monoclinic hafnium(IV) oxide in P2₁/c, (W_Hf + Hᵢ) complex, in its lowest form at each charge
functional: DD-r2SCAN
remark: not checked against measurements
relaxation volume (charge 0): -2.9 Å³

4H-SiC in P63mc, B on Si's site next to F on C's site, in its lowest form at each charge
functional: r²SCAN
remark: not checked against measurements
relaxation volume (charge +2, Fermi level at the valence band top): -2.3 Å³
relaxation volume (charge +2, Fermi level at the conduction band bottom): -1.6 Å³
slope of the formation energy with tensile biaxial strain in the (001) plane (charge +2, Fermi level at the valence band top): -25 meV/%
slope of the formation energy with tensile strain under uniaxial stress along [100] (charge +2, Fermi level at the valence band top, minimum over orientations): -45 meV/%
slope of the formation energy with tensile strain under uniaxial stress along [100] (charge +2, Fermi level at the valence band top, maximum over orientations): 60 meV/%

elemental silicon (Si), (V_Si + Oᵢ) complex, in its lowest form at each charge
functional: r²SCAN
relaxation volume (charge +1, Fermi level at the valence band top): -4.8 Å³
relaxation volume (charge +1, Fermi level at the conduction band bottom): -7.7 Å³
slope of the formation energy with tensile biaxial strain in the (001) plane (charge +1, Fermi level at the valence band top, minimum over orientations): -16 meV/%
slope of the formation energy with tensile biaxial strain in the (001) plane (charge +1, Fermi level at the valence band top, maximum over orientations): 142 meV/%
slope of the formation energy with tensile strain under uniaxial stress along [110] (charge +1, Fermi level at the valence band top, minimum over orientations): -7 meV/%
slope of the formation energy with tensile strain under uniaxial stress along [110] (charge +1, Fermi level at the valence band top, maximum over orientations): 122 meV/%

sapphire (aluminum(III) oxide), point defect Cr_Al, in its lowest form at each charge
functional: HSE
remark: not checked against measurements
relaxation volume (charge +1, Fermi level at the valence band top): 1.9 Å³
relaxation volume (charge +1, Fermi level at the conduction band bottom): 10.1 Å³

aluminium nitride (AlN), point defect Zn_Al, in its lowest form at each charge
functional: DD-r2SCAN
remark: not checked against measurements
relaxation volume (charge +1, Fermi level at the valence band top): 4.9 Å³
relaxation volume (charge +1, Fermi level at the conduction band bottom): 11.9 Å³
slope of the formation energy with tensile biaxial strain in the (001) plane (charge +1, Fermi level at the valence band top): -23 meV/%
slope of the formation energy with tensile strain under uniaxial stress along [100] (charge +1, Fermi level at the valence band top, minimum over orientations): -47 meV/%
slope of the formation energy with tensile strain under uniaxial stress along [100] (charge +1, Fermi level at the valence band top, maximum over orientations): 11 meV/%